Simulation summary

Crystal  System  Functional  Remark  Ru-F separation at the saddle point for the dissociating bond [Å]  Magnitude of the imaginary frequency at the transition state in the rigid-slab approximation [cm^-1]  Bader charge on the adsorbate in the transition state (net) [e]  Zero-point vibrational energy correction to the forward reaction barrier [eV]
RuOF₄* dissociation to RuOF₃* + F* on Zn/Ru(0001) with 15.7 Zn atoms/nm²  lateral cell area: 1.02 nm²  rev-vdW-DF2  the barrier may be far too high, as the path may not begin at the reactant's lowest pose  2.10  348  -2.23  -0.04